Calculated properties

At the r2SCAN meta-GGA level, the (100) surface of Hf2TaSi2 (P4/mbm) (13.6 Å film) shows a work function of 3.98 eV.
According to GGA-PBEsol, a europium atom occupying a strontium lattice site (next to 4 Rh and 4 Si) in Sr2Rh2GeSi (P4mm, no. 99) (1 in 8) has a substitutional energy of -0.17 eV.